Simulation summary

When orthorhombic AgAu4 (Immm, No. 71) is calculated with r2SCAN meta-GGA, the color coordinate L* is 87, the colour parameter a* is 14, the b* is 27 and the CIELAB chroma is 31.
We ran r2SCAN meta-GGA on monoclinic Sr2Pd3Zn2 (C2/m, No. 12) and found that its calculated band-gap energy is 0.00 eV.
When triclinic FeGa2Se3S (P1, No. 1) is calculated with r2SCAN meta-GGA, the centroid of the occupied Se 4p PDOS (E_VBM = 0) is -3.14 eV, the S 3p orbital occupancy per atom is 4.7 and the centroid of the occupied S 3p PDOS (E_VBM = 0) is -3.61 eV.
We ran r2SCAN meta-GGA on trigonal Ba4Ir2O9 (P-3m1, No. 164) and found that its Ba 5p orbital occupancy per atom is 5.9, its DOS-weighted average of E − E_F over occupied Ba 5p states is -12.23 eV, its Ir 5d orbital occupancy per atom is 6.3, its DOS-weighted average of E − E_F over occupied Ir 5d states is -4.68 eV, its O 2p orbital occupancy per atom is 5.0 and its DOS-weighted average of E − E_F over occupied O 2p states is -3.55 eV.
We ran r2SCAN meta-GGA on cubic Ba2BiRuO6 (Fm-3m, No. 225) and found that its Ru 4d orbital occupancy per atom is 5.5, its centroid of the occupied Ru 4d PDOS (E_VBM = 0) is -4.53 eV, its O 2p orbital occupancy per atom is 5.0 and its centroid of the occupied O 2p PDOS (E_VBM = 0) is -3.12 eV.
When tetragonal ZrCu2Zn9 (I41/amd, No. 141) is calculated with r2SCAN meta-GGA, the average atomic basin volume of zirconium from Bader analysis is 17.1 Å3, the average atomic basin volume of copper from Bader analysis is 13.2 Å3 and the average atomic basin volume of zinc from Bader analysis is 14.0 Å3.
When orthorhombic CuSnVS4 (Imma, No. 74) is calculated with r2SCAN meta-GGA, the cell volume per atom is 19.1 Å³ per atom.
We ran r2SCAN meta-GGA on monoclinic Sr4In5Ge2 (P2/m, No. 10) and found that its stiffness coefficient c46 is 0.3 GPa.